First-principles data

Calculations on the ligand transfer F* + SiHCl(CH3)2 → H* + SiFCl(CH3)2, which hands H to a top Hf atom (originally bonded to 6 F) on (100) facet of HfF4 (A = 1.52 nm² per surface cell) with r2SCAN+rVV10 yield a bond distance of the new H–Hf bond in the final state of 1.82 Å.